Calculated properties

Formula & Space group & System & Theory & Average nearest-neighbor outward relaxation at the defect site [Å] & max. displacement of host atoms [Å] \\
\hline
ordered Si$_{0.5}$Ge$_{0.5}$ & Pmm2 & neutral Ge vacancy (VGe) (site 4 of 4), 24-atom supercell & LDA & -0.351 & 0.452 \\